We ran r2SCAN+rVV10 on InF3(01-12) [R-3c] grown on Ba5Nb4O15(0001) [P-3m1] and found that its work of separation is 0.298 J/m², its closest atomic contact across the interface is 2.78 angstrom and its interfacial dipole shift is -0.133 eV.
We ran r2SCAN+rVV10 on Ba2NF(10-14) [R-3m] grown on BAs(110) [F-43m] and found that its work of separation is 0.596 J/m², its closest atomic contact across the interface is 3.32 angstrom and its interfacial dipole shift is -2.26 eV.
When Ti(10-10) [P6_3/mmc] grown on MgWO4(010) [P2/c] is calculated with r2SCAN+rVV10 (remark: this method failed a lab check: work of separation), the work of separation is 2.73 J/m².
We ran r2SCAN+rVV10 on Sr3P2O8(0001) [R-3m] grown on RuAl2(001) [Fddd] and found that its work of separation is 0.595 J/m², its closest atomic contact across the interface is 1.89 angstrom and its interfacial dipole shift is -3.13 eV.
When P-3m1 Ge2Sb2Te5(0001) on F-43m BeSe(110) is calculated with r2SCAN+rVV10, the work of separation is 0.243 J/m², the closest atomic contact across the interface is 3.75 angstrom and the interfacial dipole shift is -0.0525 eV.
When F-43m InP(100) on Pbam PbZrO3(001) is calculated with r2SCAN+rVV10, the work of separation is 1.17 J/m², the closest atomic contact across the interface is 2.11 angstrom and the interfacial dipole shift is 0.409 eV.
We ran r2SCAN+rVV10 on RhSi(100) [P2_13] grown on ZnSb2O6(100) [P4_2/mnm] (remark: this method failed a lab check: work of separation) and found that its work of separation is 2.28 J/m².
We ran r2SCAN+rVV10 on P4/mmm TaRu(101) on Fm-3m HfN(100) and found that its work of separation is 3.08 J/m², its closest atomic contact across the interface is 2.34 angstrom and its work function difference (TaRu minus HfN) is 2.54 eV.